compound; case; theory; remark; vacancy-hop activation energy relative to Ni self-diffusion (migration barrier difference minus binding energy) [eV]
substitutional Si on the Ni site in amorphous Ni50Zr50; averaged over sites; RPBE on r2SCAN geometries; "the same calculation in r2SCAN missed its lab check; a learned potential made the glass; only 2 sites gave a value; sites were chosen for an easy hop of the host's atom"; 0.25